DFT results

Q: What does detailed balance with unit sticking on rev-vdW-DF2 give for BH2OC(CF3)(CHC(CF3)(O)) adsorbed on the Rh (211) facet (remark: this method missed its lab check on binding energies)?
A: The log10 of the rate constant for desorption in s⁻¹ at 200 °C is -13.3, the log10 of the rate constant for desorption in s⁻¹ at 300 °C is -7.7 and the log10 of the rate constant for desorption in s⁻¹ at 400 °C is -3.9.

Task: estimate the detailed balance with unit sticking on optB88-vdW//rev-vdW-DF2 result for CH3/CoSi2(111) (Si-terminated) (remark: the same calculation in rev-vdW-DF2 missed its lab check on binding energies).
Answer: log10 of the rate constant for desorption in s⁻¹ at 200 °C -7.0, log10 of the rate constant for desorption in s⁻¹ at 300 °C -3.0 and log10 of the rate constant for desorption in s⁻¹ at 400 °C -0.2

Task: estimate the detailed balance with unit sticking on r2SCAN+rVV10//rev-vdW-DF2 result for Mo(110) with adsorbed HF (remark: the same calculation in rev-vdW-DF2 missed its lab check on binding energies).
Answer: log10 of the rate constant for desorption in s⁻¹ at 200 °C 9.9, log10 of the rate constant for desorption in s⁻¹ at 300 °C 10.6 and log10 of the rate constant for desorption in s⁻¹ at 400 °C 11.0

Q: What does detailed balance with unit sticking on rev-vdW-DF2 give for MoF4/Mo3Si(110) (Si-terminated) (remark: this method missed its lab check on binding energies; a bond is so stretched that an adsorbate may be little more than its pieces)?
A: The log10 of the rate constant for desorption in s⁻¹ at 200 °C is -16.4, the log10 of the rate constant for desorption in s⁻¹ at 300 °C is -10.3 and the log10 of the rate constant for desorption in s⁻¹ at 400 °C is -6.0.

Task: estimate the detailed balance with unit sticking on r2SCAN+rVV10//rev-vdW-DF2 result for the cyclic adsorbate cyclo[CH2CH2CH2CH2CHCH] on a Ru(0001) slab (remark: the same calculation in rev-vdW-DF2 missed its lab check on binding energies).
Answer: log10 of the rate constant for desorption in s⁻¹ at 200 °C -2.0, log10 of the rate constant for desorption in s⁻¹ at 300 °C 1.3 and log10 of the rate constant for desorption in s⁻¹ at 400 °C 3.7

Q: What does detailed balance with unit sticking on optB88-vdW//rev-vdW-DF2 give for Si-terminated hexagonal MoSi2(10-11) with adsorbed SiH4 (remark: the same calculation in rev-vdW-DF2 missed its lab check on binding energies)?
A: The log10 of the rate constant for desorption in s⁻¹ at 200 °C is 10.8, the log10 of the rate constant for desorption in s⁻¹ at 300 °C is 11.2 and the log10 of the rate constant for desorption in s⁻¹ at 400 °C is 11.4.

Q: What does detailed balance with unit sticking on rev-vdW-DF2 give for EtCpH adsorbed on Ni/Si-terminated NiSi(111) (EtCpH: 1-ethylcyclopentadiene) (remark: this method missed its lab check on binding energies)?
A: The log10 of the rate constant for desorption in s⁻¹ at 200 °C is -1.8, the log10 of the rate constant for desorption in s⁻¹ at 300 °C is 1.9 and the log10 of the rate constant for desorption in s⁻¹ at 400 °C is 4.4.

Task: estimate the detailed balance with unit sticking on RPBE//rev-vdW-DF2 result for NiI2* on the Ni-terminated δ-Ni2Si(100) surface (axes b < a < c) (remark: the same calculation in rev-vdW-DF2 missed its lab check on binding energies; some starts fell apart, so it may be short-lived).
Answer: log10 of the rate constant for desorption in s⁻¹ at 200 °C -17.4, log10 of the rate constant for desorption in s⁻¹ at 300 °C -11.3 and log10 of the rate constant for desorption in s⁻¹ at 400 °C -7.1

Q: What does detailed balance with unit sticking on optB88-vdW//rev-vdW-DF2 give for Al(C2H5)2Cp adsorbed on Al/Ni-terminated NiAl(110) (remark: the same calculation in rev-vdW-DF2 missed its lab check on binding energies; some starts fell apart, so it may be short-lived)?
A: The log10 of the rate constant for desorption in s⁻¹ at 200 °C is 6.6, the log10 of the rate constant for desorption in s⁻¹ at 300 °C is 8.8 and the log10 of the rate constant for desorption in s⁻¹ at 400 °C is 10.3.

Task: estimate the detailed balance with unit sticking on optB88-vdW//rev-vdW-DF2 result for the cyclic adsorbate cyclo[CH2CH2CH2CHCH] on a Co(0001) slab (remark: the same calculation in rev-vdW-DF2 missed its lab check on binding energies).
Answer: log10 of the rate constant for desorption in s⁻¹ at 200 °C 6.5, log10 of the rate constant for desorption in s⁻¹ at 300 °C 8.4 and log10 of the rate constant for desorption in s⁻¹ at 400 °C 9.7

Q: What does detailed balance with unit sticking on rev-vdW-DF2 give for SiCl3OC(CH3)(CHC(CH3)(O)) adsorbed on Si-terminated MnP-type RhSi(011) (axes b < a < c) (remark: this method missed its lab check on binding energies; a lower, chelated state may have been missed)?
A: The log10 of the rate constant for desorption in s⁻¹ at 200 °C is -2.6, the log10 of the rate constant for desorption in s⁻¹ at 300 °C is 1.2 and the log10 of the rate constant for desorption in s⁻¹ at 400 °C is 3.8.

Q: What does detailed balance with unit sticking on rev-vdW-DF2 give for the cyclic adsorbate cyclo[CH2CH2CH2CH2CH2CH2] on a Ni(111) slab (remark: this method missed its lab check on binding energies)?
A: The log10 of the rate constant for desorption in s⁻¹ at 200 °C is 9.0, the log10 of the rate constant for desorption in s⁻¹ at 300 °C is 10.1 and the log10 of the rate constant for desorption in s⁻¹ at 400 °C is 10.8.